DFT results

Task: estimate the GGA-PBEsol result for O on an interstitial site of the Al-terminated θ-CuAl₂(001) / N-terminated WC-type TaN(0001) coincidence interface (1.08 nm² of interface per solute atom, surface cell ratio 3:15, relative rotation 15°, residual TaN strain 0.1% / -3.7%) (remark: the same calculation in r2SCAN missed its lab check; an idealized interface, with no sites tried inside the TaN; the fracture surfaces are metastable; the conductor would break within itself first).
Answer: Δ(2γ_int) per solute atom in the Rice-Wang model, solute on the TaN fracture surface (negative = embrittling) 1.43 eV

Q: What does GGA-PBEsol give for Co substituting for Si at the (101) twin boundary in MnP-type NiSi (one solute atom per 1.01 nm²) (remark: not checked against measurements; the fracture surfaces are metastable)?
A: The Δ(2γ_int) per solute atom in the Rice-Wang model, solute at its most stable site on either fracture surface (negative = embrittling) is -1.10 eV.